DFT results

V3BC2 (space group Cmcm) / DFT (PBE) / net magnetization: 0.00 μB/atom
W4VC4N (space group P3m1) / r2SCAN meta-GGA / modulus of elasticity in shear: 276 GPa / modulus of elasticity in tension: 669 GPa